{"compound": "Ru3Ba2O8", "space_group": "C2/m", "system": "-3.6% biaxial strain in the (001) plane", "method": "r2SCAN", "density of states within about 0.4 eV of the Fermi level [states/eV per atom]": 0.594, "energy relative to the unstrained cell [meV/atom]": 11.70, "mean in-plane stress, positive in tension [GPa]": -2.887}
{"compound": "PdWSi", "space_group": "Pnma", "method": "HSE06", "density of states within about 0.4 eV of the Fermi level [states/eV per atom]": 0.381}
{"compound": "Sn8PtNi7", "space_group": "P-3m1", "system": "-0.75% uniaxial strain along [1-100]", "method": "r2SCAN+SOC", "density of states within about 0.4 eV of the Fermi level [states/eV per atom]": 0.440}
{"compound": "C12H16Cl2AuN4O2", "space_group": "P-1", "method": "optPBE-vdW", "remark": "doubtful: a missing or small moment may come from starting with too little spin, or none", "density of states within about 0.4 eV of the Fermi level [states/eV per atom]": 0.074}
{"compound": "Sn2TiTe6", "space_group": "R-3", "system": "R-3 order with 67% unlike pairs", "method": "LDA", "density of states within about 0.4 eV of the Fermi level [states/eV per atom]": 0.720}
{"compound": "Ir3Fe", "space_group": "Pm-3m", "system": "+2.25% uniaxial strain along [110]", "method": "PBEsol", "density of states within about 0.4 eV of the Fermi level [states/eV per atom]": 1.111, "largest spin moment on one atom [μB]": 2.327, "energy relative to the unstrained cell [meV/atom]": 9.663, "uniaxial stress, positive in tension [GPa]": 9.977}
{"compound": "Al4Pd2Mn", "space_group": "R-3m", "system": "spins ferromagnetic", "method": "PBEsol", "density of states within about 0.4 eV of the Fermi level [states/eV per atom]": 0.544, "spin polarisation near the Fermi level [%]": -55.05, "largest spin moment on one atom [μB]": 2.023}
{"compound": "Co6Fe5Mn", "space_group": "Cmmm", "method": "r2SCAN", "density of states within about 0.4 eV of the Fermi level [states/eV per atom]": 0.843, "spin polarisation near the Fermi level [%]": -64.33, "largest spin moment on one atom [μB]": 3.144}
{"compound": "Ge5Te6", "space_group": "R-3m", "method": "rev-vdW-DF2", "density of states within about 0.4 eV of the Fermi level [states/eV per atom]": 0.515}
{"compound": "Sn2Ta2S7Se", "space_group": "P3m1", "system": "at 0.5 GPa", "method": "TM", "density of states within about 0.4 eV of the Fermi level [states/eV per atom]": 0.307}
{"compound": "C14 TiCr2", "space_group": "P63/mmc", "system": "-3% biaxial strain in the (0001) plane", "method": "MS1", "density of states within about 0.4 eV of the Fermi level [states/eV per atom]": 0.756, "energy relative to the unstrained cell [meV/atom]": 25.25, "mean in-plane stress, positive in tension [GPa]": -9.692}
{"compound": "In6N2P3Sb", "space_group": "Pm", "system": "+1% biaxial strain in the (010) plane, other dimensions held", "method": "PBEsol", "density of states within about 0.4 eV of the Fermi level [states/eV per atom]": 0.120, "energy relative to the unstrained cell [meV/atom]": 2.276, "mean in-plane stress, positive in tension [GPa]": 1.689}